Calculations on monoclinic ordered MoTe$_{1.75}$S$_{0.25}$ (Cm, #8) (+3% biaxial strain in the (001) plane) with rev-vdW-DF2 yield a lattice constant a of 29.45 Å, a lattice constant b of 3.590 Å, a lattice constant c of 5.977 Å, a density of 7.055 g/cm³, a mean distance to the nearest neighbour of 2.649 Å and a shortest distance from S to its first shell of neighbours of 2.414 Å.

With GGA-PBEsol, we obtain for orthorhombic Sr$_2$CaF$_6$ (strontium calcium fluoride) (Immm, #71) (+2.4% biaxial strain in the (001) plane) a lattice constant a of 4.094 Å, a lattice constant b of 5.793 Å, a lattice constant c of 11.71 Å, a density of 3.937 g/cm³, a mean distance to the nearest neighbour of 2.409 Å and a shortest distance from F to its first shell of neighbours of 2.365 Å.